Formula; Space group; Case; Theory; Remark; Result
HfZrSn4S12; -; sheet, +4% uniaxial strain along a shortest lattice vector, other dimensions held; MACE-MPA-0 (machine-learned potential); -; "E_strain 13.07 meV atom⁻¹; in-plane uniaxial stress (+ tensile, − compressive) 2.483 N/m"
WMoSi4; #3; +3% equibiaxial strain in (001), other strain components zero; HSE06; doubtful: it includes the strain energy of another functional's geometry; E_strain 38.23 meV atom⁻¹
rock-salt TiN; Fm-3m; -0.75% biaxial strain in the (110) plane; GFN1-xTB (tight binding); -; "E_strain 0.870 meV atom⁻¹; mean in-plane normal stress in the tension-positive convention -2.917 GPa"
anatase titania; -; -1.2% [001] uniaxial strain; PBEsol; -; "E_strain 0.580 meV atom⁻¹; uniaxial stress (tension positive) -1.294 GPa"
HfTiO4; Pc; +0.5% uniaxial strain along [100]; MACE-MPA-0+D3(BJ) (machine-learned potential); -; "E_strain 0.235 meV atom⁻¹; uniaxial stress (tension positive) 1.379 GPa"
magnesium aluminum oxide (MgAl2O4); #74; +2.4% equibiaxial strain in (010), other strain components zero; rigid-ion Morse (force field); -; "E_strain 16.59 meV atom⁻¹; mean in-plane normal stress in the tension-positive convention 11.51 GPa"
GeSi3O8; #10; (001) in-plane biaxial strain of +1%; rigid-ion Morse (force field); -; "E_strain 3.135 meV atom⁻¹; mean in-plane normal stress in the tension-positive convention 5.782 GPa"
rhombohedral AgBiSe2; R-3m; +2.4% biaxial strain in the (11-20) plane; SevenNet-0 (machine-learned potential); -; "E_strain 5.876 meV atom⁻¹; mean in-plane normal stress in the tension-positive convention 1.507 GPa"